Computed values

When TiWAl6 [No. 12] (-1% [100] uniaxial strain) is calculated with r2SCAN meta-GGA, the DOS within ~0.2 eV of E_F is 0.186 states/eV per atom, the total energy per atom referenced to zero strain is 1.262 meV per atom and the applied uniaxial stress (σ > 0 for tension) is -2.662 GPa. When Mn5Pd [P-3m1] (on the lattice of Co5Pd) is calculated with DFT (PBEsol) (remark: doubtful), the DOS within ~0.2 eV of E_F is 1.292 states/eV per atom, the spin polarisation near the Fermi level is 13.39 % and the largest single-site spin moment (m_max) is 0.724 μ_B. When Zr2RuGe2 [No. 127] (+0.5% [110] uniaxial strain) is calculated with DFT (PBEsol), the DOS within ~0.2 eV of E_F is 0.348 states/eV per atom, the total energy per atom referenced to zero strain is 0.365 meV per atom and the applied uniaxial stress (σ > 0 for tension) is 1.310 GPa. We ran mBEEF on TaNi6Ga [P4/mmm] and found that its DOS within ~0.2 eV of E_F is 0.243 states/eV per atom. We ran r2SCAN meta-GGA on V8Ta [No. 139] (biaxially strained by +0.75% in the (001) plane) and found that its DOS within ~0.2 eV of E_F is 1.555 states/eV per atom, its total energy per atom referenced to zero strain is 1.217 meV per atom and its avg. in-plane stress (+ = tension) is 2.010 GPa. When CaInSb [No. 194] (P = 2 GPa) is calculated with OFR2, the DOS within ~0.2 eV of E_F is 0.464 states/eV per atom. When Al3Mo2Cu [P4/mmm] (on the lattice of Ti3Mo2Cu) is calculated with r²SCAN-L, the DOS within ~0.2 eV of E_F is 0.920 states/eV per atom. When ScTi2N3 [P-3m1] (on the lattice of ScHf2N3) is calculated with r²SCAN+SOC, the DOS within ~0.2 eV of E_F is 0.375 states/eV per atom.